Computed values

CuLa<sub>2</sub>LiO<sub>2</sub>S<sub>2</sub> in P-4m2; r2SCAN; formation energy: -2.52 eV/atom
SrCa2N2 in P-3m1; r2SCAN+SOC; formation energy: -0.83 eV/atom
LuGaNb2O8 in Cm; WC (remark: doubtful: it includes the strain energy of another functional's geometry); formation energy: -2.85 eV/atom
Ga<sub>7</sub>PAs<sub>6</sub> in I-4m2; HSE06; formation energy: -0.47 eV/atom
InFrS<sub>2</sub> in C2/c; MS1; formation energy: -0.99 eV/atom
InCuNiNb in F-43m; SCAN+rVV10; formation energy: -0.11 eV/atom
Zn2ScIn3O8 in R-3m; r2SCAN; formation energy: -2.10 eV/atom
SnPb<sub>3</sub>Te<sub>4</sub> in P4/mmm; PBEsol; formation energy: -0.35 eV/atom